Computed values

r²SCAN+rVV10 run on hydrogen-covered 2×1 silicon (001) surface, loss peak (mostly the Si-H stretch of SiH2 bonded to two Si; the lower in wavenumber of 2 such) in the infrared difference spectrum (after less before, reacting groups only, field normal to the surface, 20 cm-1 line width) of the step H* + H* → H2(g) (with both atoms from the first of two neighbouring top atoms that aren't dimerised (SiH-H and SiH-H); each site atom also has an outer H), 2.4 nm² cell (remark: not checked against measurements; this method's intensities are noisy on Si and Ge, and weak ones by twofold or more; the product may have lower forms) finished: infrared intensity lost (per cell, as that of one line of the same height) = 3.3 km/mol
r²SCAN+rVV10 run on α-cristobalite SiO2(101) with 4.9 single silanols per nm², loss peak (mostly the O-H stretch of OH bonded to Si) in the infrared difference spectrum (after less before, reacting groups only, field normal to the surface, 20 cm-1 line width) of the step O-H* + Si(nPr)Cl3 → O-Si(nPr)Cl2* + HCl, 1.6 nm² cell (remark: not checked against measurements; the product may have lower forms) finished: infrared intensity lost (per cell, as that of one line of the same height) = 5.9 km/mol